Computed values

1. Ni2SbP3 (space group Pc): r²SCAN density 5.39 g/cm³, energy above competing phases 154 meV/atom, cohesive energy 3.89 eV/atom